reaction Ru(acac)2* + H* → Ru(acac)* + Hacac* on Al-terminated RuAl(100), Hacac: acetylacetone (enol), acac: acetylacetonate
functional: r2SCAN+rVV10//rev-vdW-DF2
remark: this method puts whole depositions too far uphill
reaction energy at infinite separation of the adsorbed species: 0.61 eV

free-standing brookite TiO2(001) slab with 3 cation layers, 9.2 x 5.4 x 5.1 Å reference cell for hkl, uncovered surfaces
functional: r2SCAN+rVV10
remark: not checked against measurements; it may have no barrier to the lower form; these methods wrongly put other TiO2 phases below rutile; only metastable
relative energy with respect to the bulk rutile phase (P42/mnm): 761.9 meV per cation

adsorbate-free MgO(100), etch step PF3(g) → F (on 2 Mg) + PF2 (on 2 Mg and 1 O) (PF3 breaking its P-F bond), lateral cell size: 1.41 nm²
functional: r2SCAN+rVV10
remark: the saddle covers only a later part of the step; the saddle may be that of another motion; charges from the smooth valence density
transition-state Bader charge summed over all atoms of the incoming gas: -0.23 e

isolated slab with 6 metal-atom layers built from bulk P42/nmc Hf0.5Zr0.5O2 in the (101) orientation, 3.6 x 3.6 x 5.2 Å reference cell for hkl, interleaved Hf and Zr planes, uncovered surfaces
functional: r2SCAN+rVV10
remark: not checked against measurements
mean bond length of surface oxygen with 3 cation neighbours: 2.23 Å
average Bader charge on surface O atoms bonded to 3 cations: -1.34 e
mean bond length of surface oxygen with 4 cation neighbours: 2.20 Å
average Bader charge on surface O atoms bonded to 4 cations: -1.33 e

cleavage of the Si–H bond in SiH2(SiH3)-H (Si cluster model) by aqueous OH⁻, 3 added explicit waters, c(etchant) = 1 mol/L, along the associative path
functional: ωB97M-V/C-PCM//B3LYP-D4
remark: this method missed its lab check; in ωB97M-V/SMD it lies below a neighboring minimum, so is no barrier from that side
TS3 free energy referenced to the free reactants (H transfer, 25 °C): 51.7 kJ mol⁻¹

amorphous In-Ga-Zn oxide (In:Ga:Zn = 4:2:3), In atom (bonded to 6 O; 2.90 Å from the defect) at an O vacancy holding two H (charge +2; as one H on metal and a hydroxyl; the missing O was bonded to 2 In and 2 Ga; nearest metals Ga at 1.8 Å, Ga at 2.2 Å, In at 2.4 Å, In at 2.5 Å and Zn at 3.5 Å)
functional: r2SCAN
remark: such values missed their lab check, which had only other elements; a learned potential made the glass; the sign means little, as η is near 1
¹¹⁵In quadrupolar coupling constant C_Q: -182 MHz
EFG asymmetry parameter η: 0.96

BH2Cl* dissociation to BHCl* + H* at the (321) surface of molybdenum
functional: RPBE//rev-vdW-DF2
remark: further bonds break past the saddle
barrier height from the adsorbed reactant to the transition state: 0.40 eV
transition-state energy referenced to the vapour-phase reactant: -1.60 eV

amorphous InGaZnO_x (In/Ga/Zn molar ratio 2/2/1), Ga atom (bonded to 5 O; 3.23 Å from the defect) at interstitial H (charge +1; as a hydroxyl; nearest metals Zn at 2.3 Å, Zn at 2.5 Å, In at 2.7 Å, Ga at 2.9 Å and Ga at 3.0 Å)
functional: r2SCAN
remark: not checked against measurements; a learned potential made the glass; includes a lasting rearrangement of the glass; without the cell's charged background, about 0.2 eV higher per unit of positive charge; with the core hole its sign may differ
Ga 1s BE shift (initial state only) vs. mean Ga BE of the defect-free film: 0.26 eV
Ga 1s binding energy shift without final-state effects, relative to the same atom in the absence of the defect: 0.05 eV

In-Zn-O in the amorphous phase (In:Zn at. ratio 2:1), In atom (bonded to 6 O; 3.38 Å from the defect) at interstitial H (charge +1; as a hydroxyl; nearest metals In at 2.4 Å, In at 2.7 Å, In at 2.8 Å, In at 2.9 Å and In at 3.3 Å)
functional: r2SCAN
remark: such values missed their lab check, which had only other elements; a learned potential made the glass
¹¹⁵In quadrupolar coupling constant C_Q: 324 MHz
EFG asymmetry parameter η: 0.53

hydroxylated α-Al2O3(0001), with 15.3 bridging OH per nm², Si atom (in ClHSi; bonded to H and Cl, and to 2 O of the surface) of the adsorbed product of the step O-H* + O-SiHCl2* → (O)2SiHCl* + HCl (earlier: SiHCl3 binds at O-H and loses Cl as HCl), coverage 0.73 per nm²
functional: r2SCAN ΔSCF on r2SCAN+rVV10 geometries
remark: its lab check passed, but had no case like this; the product may have lower forms
binding energy Eb of the silicon 2p3/2 level with respect to the vacuum level of the surface without adsorbates (calibrated to one measured line): 106.07 eV

In-Zn-O in the amorphous phase (In:Zn at. ratio 1:1), O atom (of those within 4 Å) whose 1s level changes most at an O vacancy (charge 0)
functional: r2SCAN with a full core hole
remark: such values missed their lab check; a learned potential made the glass; some sites may ionize in a larger cell; some sites aren't minima in HSE06; some sites include a lasting rearrangement of the glass
O K-edge XAS leading-edge position at a cross section of 0.25 Mb, averaged across 15 absorbing sites, with 1 eV broadening and energies calibrated to the measured ZnO peak: 531.40 eV
photon energy at which the O K-edge absorption cross-section rises to 0.25 Mb (lowest of 15 sites, 1 eV broadening, calibrated on the experimental ZnO peak): 530.77 eV
photon energy at which the O K-edge absorption cross-section rises to 0.25 Mb (highest of 15 sites, 1 eV broadening, calibrated on the experimental ZnO peak): 532.25 eV
standard deviation (1σ) of the O K-edge absorption onset over 15 sites: 0.38 eV
mean E_onset at the O K edge (5 sites bonded to 2 In + 2 Zn, threshold 0.25 Mb, broadening 1 eV, calibrated to expt. ZnO peak): 531.33 eV
mean E_onset at the O K edge (5 sites bonded to 1 In + 3 Zn, threshold 0.25 Mb, broadening 1 eV, calibrated to expt. ZnO peak): 531.73 eV

TiSi(201) surface in Pnma, orthorhombic, outer planes as cut: Ti/Ti/TiSi/Si at depths of 0.0/0.1/0.7/1.3 Å, axes: 6.5 × 3.6 × 5.0 Å
functional: r2SCAN+rVV10//rev-vdW-DF2
remark: not checked against measurements
surface energy σ (at mid-range chemical potentials): 2.93 J/m2

ferroelectric LiTaO3, B incorporated on the O sublattice
functional: r2SCAN
remark: this charge state isn't settled
closest boron–oxygen distance, charge state +2: 1.39 Å
off-center displacement of B (charge state +2): 1.66 Å
closest boron–tantalum distance, charge state -3: 2.08 Å
off-center displacement of B (charge state -3): 0.85 Å

reaction Ru(Me-amd)(CO)* → Ru(Me-amd)* + CO* on Ru/Si-terminated CsCl-type RuSi(110), Me-amd: N,N'-dimethylacetamidinate
functional: rev-vdW-DF2
Ru-C bond length in the transition state (breaking bond): 2.42 Å
imaginary frequency of the transition state (magnitude, rigid slab): 110 cm⁻¹
net adsorbate charge at the transition state from Bader analysis: -1.17 e
ZPE correction to the forward barrier: -0.03 eV

amorphous Si3N4, surface groups: 4.3 NH2/nm² + 4.3 NH/nm², reaction N-H* + Hf(NEtMe)4 → N-Hf(NEtMe)3* + HNEtMe (Hf(NEtMe)4 = tetrakis(ethylmethylamido)hafnium) at a full inhibitor layer of acetic acid (bound by AcOH + NH2* → C2H3O2* + NH3; 4.3 per nm²), 1.16 nm² supercell, gas pressure 10 Pa
functional: transition-state theory on rev-vdW-DF2//r2SCAN+rVV10
remark: not checked against measurements; crowded by its periodic images; its edge-sharing tetrahedra may be unusually reactive; one patch of a glass that a learned potential made; the slab has a lower form; with estimated vibrations
lg(r_net / s⁻¹) per site, competing pathways excluded, T = 150 °C: -22.5
lg(r_net / s⁻¹) per site, competing pathways excluded, T = 250 °C: -19.5
lg(r_net / s⁻¹) per site, competing pathways excluded, T = 350 °C: -17.5

gaseous RuCp(SiH3)(CO), name: carbonyl(cyclopentadienyl)(silyl)ruthenium
functional: r2SCAN-D4//ωB97X-D3(BJ)
remark: not checked against measurements
ionization energy without geometry relaxation: 7.86 eV
IE_ad: 7.24 eV
vertical electron affinity (VEA): 0.69 eV
AEA with rearrangement upon electron attachment: 1.40 eV
vertical detachment energy (VDE) of the structurally rearranged anion: 2.28 eV

the aqueous cleavage of the Si-O bond of Si(CH=CH2)(OH)2-OSiH3 (a cluster model of a low-k film or a silane's monolayer) by acid hydrolysis with H3O⁺, 3 further explicit waters, etchant at 1 mol/L, an alternative to the lowest path found, direct path with no adduct
functional: r2SCAN-D4/SMD//B3LYP-D4
remark: this method missed its lab check; probably too high, as the hydronium must stay beside the bond
ΔG‡ at 25 °C (maximum rise in G from the reactants or any prior minimum): 98.8 kJ mol⁻¹

the gas-phase dissociative ionization e⁻ + C2F3Cl → CF2CCl⁺ + F + 2 e⁻, parent molecule: chlorotrifluoroethylene
functional: r2SCAN-D4//ωB97X-D3(BJ)
remark: a ground state's spin is unsure
thermochemical onset at 0 K: 14.38 eV

CH2-bridged OSG (SiCOH) with CH2 at 25% of the bridging sites (modeled as Si32C16O48H32), reaction Si-C + H2 → Si-H + H-C of one molecule with one Si-C bond, a single 1.87 Å bond, picked for its low product energy, between the attacked Si (bound to 2 O, 2 C) and the leaving C (bound to 2 H, 2 Si, angles to the bond 107°, 111°, 116°)
functional: rev-vdW-DF2 on r2SCAN+rVV10 geometries
remark: the same calculation in r2SCAN+rVV10 missed its lab check on reaction energies; the glass is a bond-switching model
E(product) − E(empty glass) − E(free molecule): -0.11 eV

the gas-phase protolysis ScCp3 + HI → ScCp2I + CpH
functional: ωB97M-V//ωB97X-D3(BJ)
remark: this method missed its lab check on transition metals' reaction enthalpies
enthalpy change of the reaction at 298 K: -93.5 kJ mol⁻¹
Gibbs free energy change for the reaction at 100 °C and 1 bar: -113.4 kJ mol⁻¹
Gibbs free energy change for the reaction at 200 °C and 1 bar: -118.1 kJ mol⁻¹
Gibbs free energy change for the reaction at 300 °C and 1 bar: -122.5 kJ mol⁻¹
Gibbs free energy change for the reaction at 400 °C and 1 bar: -126.6 kJ mol⁻¹

dissociative (e,2e) reaction of gas-phase AuBr leading to Br⁺ and atomic Au
functional: r2SCAN-D4//ωB97X-D3(BJ)
remark: not checked against measurements; includes a large, rough spin-orbit shift
thermochemical onset at 0 K: 14.56 eV

rearranged form of fluorinated β-Ga2O3(010), with terminal F and bridging F, after replacing 1.5 O per nm² by 2 F each, in-plane supercell area: 1.37 nm2
functional: RPBE//r2SCAN+rVV10
change in vacuum level on surface modification, aligned to the potential in the slab interior: -0.24 eV

CH3CHCH2* on the Si-terminated RhSi(011) surface (MnP structure type, axes b < a < c)
functional: optB88-vdW//rev-vdW-DF2
remark: the same calculation in rev-vdW-DF2 missed its lab check
E_ads (negative if bound): -1.02 eV
formation energy w.r.t. CH4(g) + H2(g): 1.78 eV

a-SiO2 slab with 4.1 surface OH per nm², reaction O-H* + MoO2Cl2 → O-MoO2Cl* + HCl at a full inhibitor layer of (dimethylamino)trimethylsilane (bound by SiMe3(NMe2) + H* → SiC3H9* + C2H7N; 2.8 per nm²), less one molecule per cell,, 1.45 nm² supercell, gas pressure 10 Pa
functional: transition-state theory on r2SCAN+rVV10
remark: not checked against measurements; one patch of a glass that a learned potential made; the slab has a lower form; with estimated vibrations
Arrhenius activation energy at 400 °C, relative to the adsorbed state: 0.81 eV
log10 of the forward prefactor in s⁻¹ at 400 °C, with the adsorbed state as the initial state: 13.2
lg(k/s⁻¹) for the reaction starting from the adsorbed state, 400 °C: 7.2
lg(k_rev/s⁻¹), T = 400 °C: 9.5
kB T² d ln k_des/dT for the gaseous product at 400 °C: 0.34 eV
log10(A_des / s⁻¹) for the gaseous product at 400 °C: 15.0

reaction Ru(EtCp)* → Ru* + (EtCp)* on Ru(10-15)
functional: harmonic transition-state theory on optB88-vdW//rev-vdW-DF2
remark: the same calculation in rev-vdW-DF2 missed its lab check on barriers
log10(k1/s⁻¹), forward step, T = 200 °C: 2.2
log10(k1/s⁻¹), forward step, T = 300 °C: 4.1
log10(k1/s⁻¹), forward step, T = 400 °C: 5.5
log₁₀(k_−1/s⁻¹), reverse step, per site with θ = 1 for each reacting adsorbate, T = 300 °C: 7.0

the aqueous equilibrium C6H6O2 ⇌ C6H5O2⁻ + H⁺, ligand, in any protonation state: catecholate
functional: ωB97M-V/SMD//B3LYP-D4 with no outer waters and a literature proton hydration energy
remark: this method missed its lab check; the method's mean absolute error on like measurements is 3.0 log units
pKa (25 °C): 11.6
standard reaction free energy ΔG° at 25 °C: 66.2 kJ mol⁻¹

gaseous PtBr3⁺, singlet, cation of: platinum tribromide
functional: ωB97X-D3(BJ)
ω_1 (harmonic, 6 modes in ascending order): 32 cm⁻¹
ω_2 (harmonic, 6 modes in ascending order): 52 cm⁻¹
ω_3 (harmonic, 6 modes in ascending order): 52 cm⁻¹
ω_4 (harmonic, 6 modes in ascending order): 291 cm⁻¹
ω_5 (harmonic, 6 modes in ascending order): 310 cm⁻¹
ω_6 (harmonic, 6 modes in ascending order): 311 cm⁻¹

one indium atom incorporated on the rhodium sublattice of RhAl at 4.3 Å below the Al/Rh-terminated (110) face
functional: BEEF-vdW on rescaled rev-vdW-DF2 geometries
remark: the same calculation in rev-vdW-DF2 missed its lab check on pure metals
substitution energy of In for Rh (In referenced to gas-phase InH3 minus 3/2 H2, Rh to solid Rh): 2.02 eV

amorphous InGaZnO4 quenched at 3 K/ps, O atom (bonded to 2 In and 1 Ga at 1.84 to 2.19 Å), quenched, defect-free, sample ID 4
functional: r2SCAN with semicore states
remark: such values missed their lab check; a learned potential made the glass
nuclear quadrupole coupling constant C_Q of ¹⁷O: 4.31 MHz

gaseous P(NH2)2, name: diamidophosphorus
functional: PBE0-D3(BJ)//ωB97X-D3(BJ)
remark: not checked against measurements
ionization energy without geometry relaxation: 6.87 eV
IE_ad: 6.11 eV
adiabatic electron affinity: 0.20 eV
vertical detachment energy (VDE) of the anion: 0.63 eV

monoclinic (P21/c) Hf0.5Zr0.5O2 with Ga on 6.25% of the cation sites and compensating vacancies on 1.56% of the O sites, clamped to the polar phase's (001) plane at -1% biaxial strain, in its own lowest orientation, one quasi-random Hf15Zr15Ga2O63 cell
functional: r2SCAN+rVV10
effective number of nearest neighbors of Ga: 5.3
mean interatomic distance from Ga to its bonded neighbors: 1.992 Å
effective number of nearest neighbors of Hf: 6.6
mean interatomic distance from Hf to its bonded neighbors: 2.116 Å
effective number of nearest neighbors of Zr: 6.5
mean interatomic distance from Zr to its bonded neighbors: 2.123 Å

non-polar orthorhombic (Pbcn) Hf0.5Zr0.5O2 with Ga on 3.12% of the cation sites and F on 1.56% of the anion sites, stress-free, one quasi-random Zr16Hf15GaO63F cell
functional: r2SCAN+rVV10
effective number of nearest neighbors of Ga: 5.7
mean interatomic distance from Ga to its bonded neighbors: 1.991 Å
effective number of nearest neighbors of Hf: 5.8
mean interatomic distance from Hf to its bonded neighbors: 2.080 Å
effective number of nearest neighbors of Zr: 5.8
mean interatomic distance from Zr to its bonded neighbors: 2.094 Å